formula; system; method; remark; solution energy (from the free gas, negative if bound) [eV]
hydrogenated a-SiCN containing 39 atom % H (Si36N22C28H54 supercell); one triplet O2 molecule, at one cell's lowest site, centred 2.79 Å from the nearest atom of the undisturbed glass, closest contact O to H 2.67 Å; r2SCAN on r2SCAN+rVV10 geometries; "not checked against measurements; the glass is a bond-switching model; the search can miss sites where the gas takes an electron or reacts"; -0.09